DFT results

formula	space group	system	functional	remark	result
[Ti(C₆H₄O₂)(OH)₃(H₂O)]- in aqueous media	-	distorted octahedral, singlet, ligand bound by 2 phenolic O; ligand, in any protonation state: catecholate	B3LYP-D4/C-PCM with no outer waters	-	highest harmonic wavenumber 3834 cm-1
Y–Os pair (neutral atoms, isolated)	-	lowest potential curve found, separated-atom asymptote set to zero	scalar-relativistic ωB97M-V	not checked against measurements	interaction energy (0.35 Å apart) 10002.0 eV; interaction energy (0.4 Å apart) 6876.6 eV; interaction energy (0.45 Å apart) 4831.2 eV; interaction energy (0.5 Å apart) 3415.4 eV; interaction energy (0.6 Å apart) 1808.1 eV; interaction energy (0.7 Å apart) 1036.6 eV
hydroxylated (111) surface of bixbyite-type In₂O₃, bearing 3.4 bridging OH groups per square nanometre	-	reaction O-H* + O-InMe2* → (O)2InMe* + CH4 (later ligand exchange; following O-H* + InMe3 → O-InMe2* + CH4; the grafted In is bonded to one O and one OH of the surface), 1.78 nm² supercell	RPBE//r²SCAN+rVV10	not checked against measurements	reaction energy (to the separated products) 0.33 eV; reaction energy (to the separated products, at the best site found) 0.08 eV; reaction energy (to the adsorbed products, before desorption) 0.45 eV; desorption energy of the gaseous product -0.12 eV
Si	Fd3̄m, cubic	Ni interstitial at the (111) intrinsic stacking fault, net charge 0 e	PBEsol on rescaled r²SCAN geometries (VASP)	not checked against measurements	segregation energy (on the lowest site in the fault, negative if bound) -0.361 eV
CH₂NC(CH₃)NC adsorbate on Ni(111)	-	-	rev-vdW-DF2	-	net Bader charge on the adsorbate -0.63 e; work function change on adsorption (one adsorbate per 0.85 nm²) -0.93 eV; highest harmonic wavenumber of the adsorbate 3063 cm-1
H-terminated Si(001)-(2×1) under +1.5% in-plane strain	-	reaction Sn (second layer) + Si (top layer) → Sn (top layer) + Si (second layer) (direct exchange between the top two layers; the two bonded atoms swap places directly, with no adatom or vacancy to help), 2.44 nm² supercell	r²SCAN+rVV10	not checked against measurements	reaction energy 0.11 eV
amorphous SiO₂ with 4.1×10¹⁴ OH/cm²	-	p-toluidine adsorbed, surface cell area 1.45 nm²	transition-state theory on HSE06-D3(BJ)//r²SCAN+rVV10	not checked against measurements; one patch of a glass that a learned potential made; the slab has a lower form	Arrhenius activation energy of molecular desorption (250 °C) 1.18 eV; log10 of the rate constant of molecular desorption in s⁻¹ (150 °C) 4.5; log10 of the rate constant of molecular desorption in s⁻¹ (250 °C) 7.2; log10 of the rate constant of molecular desorption in s⁻¹ (350 °C) 9.0; log10 of the rate constant of molecular desorption in s⁻¹ (450 °C) 10.3
Ge-doped tetragonal Hf₀.₅Zr₀.₅O₂ (P42/nmc) with 6.25% of the cation sites substituted	-	epitaxially strained to the (001) plane of the polar phase at +2% biaxial strain, in its own lowest-energy orientation, single Hf₁₅Zr₁₅Ge₂O₆₄ SQS	r²SCAN+rVV10	the tetragonal cell is distorted, and is tetragonal only on average	density 7.855 g/cm³; effective polar phonon frequency 297 cm-1